DFT results

| Compound | Symmetry | System | Functional | Remark | ω_max(Γ) [cm^-1] |
|---|---|---|---|---|---|
| niobium zirconium nitride (NbZr5N5) | C2/m | - | PET-OMAD-S (machine-learned potential) | without LO-TO splitting | 528 |
| NpAl3 | Pm-3m | +1.5% uniaxial strain along [110] | r2SCAN | not the ground state; without LO-TO splitting | 276 |
| Al2CF2 | R-3m | - | SevenNet-l3i5+D3(BJ) (machine-learned potential) | doubtful: it relaxed to a cell whose proportions differ from the given one's by over 8%; without LO-TO splitting | 749 |
| lithium trichlorostannate | Pm | - | SOGGA | without LO-TO splitting | 358 |
| InGa3N2As2 | Cmm2 | - | PET-OMAD-S (machine-learned potential) | without LO-TO splitting | 472 |
| intermetallic Fe7Ga3 | C2/m | - | PBEsol | without LO-TO splitting | 295 |
| magnesium boronitride | P4/mmm | - | PBEsol | without LO-TO splitting | 1741 |
| Ni4Rh5Cu | P4/mmm | - | PBEsol | without LO-TO splitting | 273 |
| intermetallic ZrAg5 | P4/mmm | - | EAM (force field) | without LO-TO splitting | 191 |
| nickel copper phosphide (Ni5CuP) | P4/mmm | - | SevenNet-l3i5 (machine-learned potential) | without LO-TO splitting | 340 |
| intermetallic YNiAg | Pmma | - | PBEsol | without LO-TO splitting | 237 |
| Zn4SSe2Te | R3m | - | PET-MAD-S 1.6 (machine-learned potential) | without LO-TO splitting | 304 |
| cesium sodium chromium iodide (Cs2NaCrI6) | P-3m1 | - | PET-OMat-S (machine-learned potential) | without LO-TO splitting | 210 |
| intermetallic Fe2Co2In | R-3m | - | PBEsol | without LO-TO splitting | 262 |
| Ni5Au | P4/mmm | - | PBEsol | without LO-TO splitting | 280 |
| calcium hafnium nitride (CaHfN2) | Pmmn | - | BLYP | without LO-TO splitting | 736 |